{"compound": "orthorhombic CaY2Ge4O12", "space_group": "Cmme, orthorhombic", "method": "DFT (r2SCAN)", "static dielectric constant": 12.2}
{"compound": "monoclinic BaLuFe4O7", "space_group": "P2_1, monoclinic", "method": "r2SCAN+U and HSE06", "static dielectric constant": 15.5}
{"compound": "MgZnO2", "space_group": "I-42d", "method": "DFT (r2SCAN)", "static dielectric constant": 7.0}
{"compound": "monoclinic K2MoCl6", "space_group": "C2/m, monoclinic", "method": "r2SCAN+U+rVV10 and HSE06", "remark": "has imaginary modes", "static dielectric constant": 6.7}